Calculated properties

MoGeSi(001) slab in Cmcm, No. 63, 7.0-Å-thick slab | optB88-vdW (remark: doubtful: it includes the strain energy of another functional's geometry) | E_surf 1.93 J/m²
YCrO3 in Pnma, (100) surface, 11.1 Å film | RPBE (remark: not the ground state; doubtful: it includes the strain energy of another functional's geometry) | E_surf 1.29 J/m²
Ga₂PdLi(110) slab in Fm-3m, No. 225, 8.8-Å-thick slab | optB88-vdW (remark: doubtful: it includes the strain energy of another functional's geometry) | E_surf 0.79 J/m²
Pd₄Se(001) slab in P-42₁c, No. 114, 11.3-Å-thick slab | PBEsol | E_surf 1.42 J/m²
RuCoAl2 in P4/mmm, (110) surface, 6.2 Å film | PBE (remark: doubtful: it includes the strain energy of another functional's geometry) | E_surf 2.19 J/m²
Cu3Al2 in C2/m, (001) surface, 8.6 Å film | EAM (force field) | E_surf 1.56 J/m²
tungsten(110) slab, 11.2-Å-thick slab | spline MEAM (force field) | E_surf 2.92 J/m² [measured: W (Im-3m): mean surface energy = 2.8 J/m² (solid-vapor surface)]
CoYC₂(010) slab in Amm2, No. 38, 6.8-Å-thick slab | r2SCAN (remark: doubtful: it includes the strain energy of another functional's geometry) | E_surf 2.52 J/m²
gallium selenide(10-10) slab in P6₃/mmc, No. 194, 6.5-Å-thick slab | PET-MAD-S 1.6 (machine-learned potential) | E_surf 0.25 J/m²
Mg₃F₂Br₄(100) slab in I4/mmm, No. 139, 15.7-Å-thick slab | MACE-MPA-0 (machine-learned potential) | E_surf 0.05 J/m²
6H-zinc sulfide(10-10) slab in P6₃mc, No. 186, 4.4-Å-thick slab | LDA (remark: doubtful: it includes the strain energy of another functional's geometry) | E_surf 1.02 J/m²
NiPtSiGe(100) slab in P2₁, No. 4, 10.8-Å-thick slab | PET-OMat-S (machine-learned potential) | E_surf 1.45 J/m²
fluorite-type Ga₂Au(111) slab, 3.6-Å-thick slab | PBE | E_surf 0.52 J/m²
Ga4As3Sb in Cm, (010) surface, 8.2 Å film | PBEsol | E_surf 0.52 J/m²
B2 nickel monoaluminide(110) slab in Pm-3m, No. 221, 8.2-Å-thick slab | PET-OMat-S (machine-learned potential) | E_surf 1.55 J/m²
WGeSi(100) slab in I4mm, No. 107, 4.9-Å-thick slab | r2SCAN+SOC (remark: doubtful: it includes the strain energy of another functional's geometry) | E_surf 2.24 J/m²
VAl(11-20) slab in P-6m2, No. 187, 4.1-Å-thick slab | PBE (remark: doubtful: it includes the strain energy of another functional's geometry) | E_surf 1.76 J/m²
SnSiO4 in P-421m, (100) surface, 6.8 Å film | rigid-ion Morse (force field) | E_surf 1.56 J/m²
HgCdSSe(11-20) slab in R3m, No. 160, 6.4-Å-thick slab | MACE-MPA-0+D3(BJ) (machine-learned potential) | E_surf 0.41 J/m²
In₅N₂P₂As(100) slab in I-4m2, No. 119, 7.9-Å-thick slab | PBEsol | E_surf 0.65 J/m²
magnesium(0001) slab in R-3m, No. 166, 5.2-Å-thick slab | PET-OMAD-S (machine-learned potential) | E_surf 0.60 J/m² [measured: Mg (P63/mmc): mean surface energy = 0.79 J/m²]
corundum-type indium oxide(0001) slab in R-3c, No. 167, 14.5-Å-thick slab | PBE (remark: doubtful: it includes the strain energy of another functional's geometry) | E_surf 1.12 J/m²
ZnMnCdTe₃(010) slab in Imm2, No. 44, 6.6-Å-thick slab | PW91+U (remark: doubtful: it includes the strain energy of another functional's geometry) | E_surf 0.27 J/m²
AlCuTa₂(110) slab in Pmmm, No. 47, 4.6-Å-thick slab | PBE | E_surf 1.98 J/m²